DFT results

## a-SiO2 in the dried state (surface concentration of free OH: 1.4/nm²) with Si sites that are strained and exposed, reaction SiH4 → SiH3* + H* (opening one of the surface's Si-O bonds), surface cell area 1.45 nm², p = 10 Pa
transition-state theory on r2SCAN+rVV10 results
remark: this method missed its lab check on sticking probabilities; one patch of a glass that a learned potential made; the product can fall back, so it assumes a further step that takes 1 s; the slab has a lower form
log10 of the net rate per site in s⁻¹, ignoring competing reactions (150 °C): -0.2
log10 of the net rate per site in s⁻¹, ignoring competing reactions (250 °C): 0.1
log10 of the net rate per site in s⁻¹, ignoring competing reactions (350 °C): -0.6
log10 of the net rate per site in s⁻¹, ignoring competing reactions (450 °C): -2.1

## amorphous Si3N4 with 4.3 NH2 and 4.3 NH per 100 Å² of surface, reaction N-H* + Ru(tmm)(CO)3 → N-Ru(CO)3(tmm·H)* (Ru(tmm)(CO)3 = tricarbonyl(trimethylenemethane)ruthenium) at a full inhibitor layer of CF3COOH (bound by CF3COOH + NH2* → C2O2F3* + NH3; 3.4 per nm²), surface cell area 1.16 nm², p = 10 Pa
transition-state theory on optB88-vdW//r2SCAN+rVV10 results
remark: not checked against measurements; from a constrained structure, not a true saddle; its edge-sharing tetrahedra may be unusually reactive; one patch of a glass that a learned potential made; the product can fall back, so it assumes a further step that takes 1 s; the slab has a lower form; the true top may be higher; with estimated vibrations
log10 of the net rate per site in s⁻¹, ignoring competing reactions (150 °C): -19.3
log10 of the net rate per site in s⁻¹, ignoring competing reactions (250 °C): -18.2
log10 of the net rate per site in s⁻¹, ignoring competing reactions (350 °C): -17.4

## pristine Ru(0001), reaction Ru(EtCp)(dmpd) → C14H19Ru* + H* (by C-H scission; Ru(EtCp)(dmpd) = (2,4-dimethylpentadienyl)(ethylcyclopentadienyl)ruthenium) at a full inhibitor layer of pyridine (bound by pyridine → pyridine*; 2.5 per nm²), less one molecule per cell,, surface cell area 1.57 nm², p = 10 Pa
transition-state theory on rev-vdW-DF2//r2SCAN+rVV10 results
remark: not checked against measurements; an unconfirmed saddle; assumes that the H is carried off; with estimated vibrations
log10 of the net rate per site in s⁻¹, ignoring competing reactions (150 °C): 4.2
log10 of the net rate per site in s⁻¹, ignoring competing reactions (250 °C): 4.1
log10 of the net rate per site in s⁻¹, ignoring competing reactions (350 °C): 4.1

## pristine Mo(110), reaction Hf(NMe2)4 → C8H23HfN4* + H* (by C-H scission; Hf(NMe2)4 = tetrakis(dimethylamido)hafnium) at a full inhibitor layer of aniline (bound by aniline → C6H6N* + ½ H2; 2.6 per nm²), less one molecule per cell,, surface cell area 1.54 nm², p = 10 Pa
transition-state theory on r2SCAN+rVV10 results
remark: not checked against measurements; assumes that the H is carried off; with estimated vibrations
log10 of the net rate per site in s⁻¹, ignoring competing reactions (150 °C): 3.1
log10 of the net rate per site in s⁻¹, ignoring competing reactions (250 °C): 1.3
log10 of the net rate per site in s⁻¹, ignoring competing reactions (350 °C): 0.2

## pristine W(110), reaction [C6H5N]H* + HfCp2Me2 → [C6H5N]Hf(C5H5)2Me* + CH4 (HfCp2Me2 = bis(cyclopentadienyl)dimethylhafnium) at a full inhibitor layer of aniline (bound by aniline → C6H6N* + ½ H2; 2.0 per nm²), surface cell area 1.48 nm², p = 10 Pa
transition-state theory on r2SCAN+rVV10 results
remark: not checked against measurements; with estimated vibrations
log10 of the net rate per site in s⁻¹, ignoring competing reactions (150 °C): -0.9
log10 of the net rate per site in s⁻¹, ignoring competing reactions (250 °C): -1.5
log10 of the net rate per site in s⁻¹, ignoring competing reactions (350 °C): -1.8

## pristine Cu(111), reaction AlH3(NMe3) → AlH2(NMe3)* + H* (AlH3(NMe3) = trihydrido(trimethylamine)aluminium), surface cell area 0.88 nm², p = 10 Pa
transition-state theory on optB88-vdW//r2SCAN+rVV10 results
remark: r2SCAN+rVV10 missed its lab check on sticking probabilities; assumes that the H is carried off; no saddle was found
log10 of the net rate per site in s⁻¹, ignoring competing reactions (150 °C): 4.4
log10 of the net rate per site in s⁻¹, ignoring competing reactions (250 °C): 4.4
log10 of the net rate per site in s⁻¹, ignoring competing reactions (350 °C): 4.3
log10 of the net rate per site in s⁻¹, ignoring competing reactions (450 °C): 4.3

## Cu2O(100) with bridging OH at an areal density of 5.6/nm², standing in for copper's native oxide, reaction [C2H5O]* + Ru(tmm)(CO)3 → [C2H5O]Ru(tmm)(CO)2* + CO (Ru(tmm)(CO)3 = tricarbonyl(trimethylenemethane)ruthenium) at a full inhibitor layer of ethanol (bound by EtOH + OH* → C2H5O* + H2O; 5.6 per nm²), surface cell area 1.43 nm², p = 10 Pa
transition-state theory on optB88-vdW//r2SCAN+rVV10 results
remark: not checked against measurements; from a constrained structure, not a true saddle; the final products' energy is unknown; with estimated vibrations
log10 of the net rate per site in s⁻¹, ignoring competing reactions (150 °C): -43.9
log10 of the net rate per site in s⁻¹, ignoring competing reactions (250 °C): -35.6
log10 of the net rate per site in s⁻¹, ignoring competing reactions (350 °C): -30.0

## amorphous HfO2 with 6.7 OH/nm², reaction O-H* + HfCp2Me2 → O-Hf(C5H5)2Me* + CH4 (HfCp2Me2 = bis(cyclopentadienyl)dimethylhafnium) at a full inhibitor layer of (dimethylamino)trimethylsilane (bound by SiMe3(NMe2) + H* → SiC3H9* + C2H7N; 2.5 per nm²), surface cell area 1.19 nm², p = 10 Pa
transition-state theory on ωB97M-V//r2SCAN+rVV10 results
remark: not checked against measurements; one patch of a glass that a learned potential made; with estimated vibrations
log10 of the net rate per site in s⁻¹, ignoring competing reactions (150 °C): -19.3
log10 of the net rate per site in s⁻¹, ignoring competing reactions (250 °C): -16.2
log10 of the net rate per site in s⁻¹, ignoring competing reactions (350 °C): -14.0

## amorphous Al2O3 with 7.2 OH/nm², reaction C4H12NOSi* + H* → C4H13NOSi at a full inhibitor layer of bis(dimethylamino)dimethylsilane (bound by SiMe2(NMe2)2 + H* → SiC4H12N* + C2H7N; 1.8 per nm²), A = 1.11 nm² per cell
transition-state theory on rev-vdW-DF2//r2SCAN+rVV10 results
remark: r2SCAN+rVV10 missed its lab check on layers' densities and losses; one patch of a glass that a learned potential made; the slab has a lower form
log10 of the net rate per site in s⁻¹, ignoring competing reactions (150 °C): 2.1
log10 of the net rate per site in s⁻¹, ignoring competing reactions (250 °C): 5.4
log10 of the net rate per site in s⁻¹, ignoring competing reactions (350 °C): 7.7
log10 of the net rate per site in s⁻¹, ignoring competing reactions (450 °C): 9.2

## amorphous TiO2 with 4.1 OH/nm², reaction Mo(CO)6 → Mo(CO)5* + CO, surface cell area 1.46 nm², p = 10 Pa
transition-state theory on ωB97M-V//r2SCAN+rVV10 results
remark: r2SCAN+rVV10 missed its lab check on sticking probabilities; one patch of a glass that a learned potential made
log10 of the net rate per site in s⁻¹, ignoring competing reactions (150 °C): -7.7
log10 of the net rate per site in s⁻¹, ignoring competing reactions (250 °C): -6.3
log10 of the net rate per site in s⁻¹, ignoring competing reactions (350 °C): -5.3
log10 of the net rate per site in s⁻¹, ignoring competing reactions (450 °C): -4.6

## amorphous Ta2O5 with 4.7 OH/nm², reaction Ru(tmm)(CO)3 → Ru(tmm)(CO)2* + CO (Ru(tmm)(CO)3 = tricarbonyl(trimethylenemethane)ruthenium) at a full inhibitor layer of (dimethylamino)trimethylsilane (bound by SiMe3(NMe2) + H* → SiC3H9* + C2H7N; 3.9 per nm²), surface cell area 1.27 nm², p = 10 Pa
transition-state theory on HSE06-D3(BJ)//r2SCAN+rVV10 results
remark: not checked against measurements; from a constrained structure, not a true saddle; one patch of a glass that a learned potential made; the final products' energy is unknown; the slab has a lower form; with estimated vibrations
log10 of the net rate per site in s⁻¹, ignoring competing reactions (150 °C): -68.3
log10 of the net rate per site in s⁻¹, ignoring competing reactions (250 °C): -55.4
log10 of the net rate per site in s⁻¹, ignoring competing reactions (350 °C): -46.7

## Cl-passivated Si(100)-2×1 with each dimer atom bonded to one Cl, reaction Cl* + BuSH → SBu* + HCl (BuSH = butanethiol), surface cell area 1.18 nm², p = 10 Pa
transition-state theory on HSE06-D3(BJ)//r2SCAN+rVV10 results
remark: r2SCAN+rVV10 missed its lab check on sticking probabilities; the saddle covers only part of the step
log10 of the net rate per site in s⁻¹, ignoring competing reactions (150 °C): -5.9
log10 of the net rate per site in s⁻¹, ignoring competing reactions (250 °C): -5.0
log10 of the net rate per site in s⁻¹, ignoring competing reactions (350 °C): -4.4
log10 of the net rate per site in s⁻¹, ignoring competing reactions (450 °C): -4.0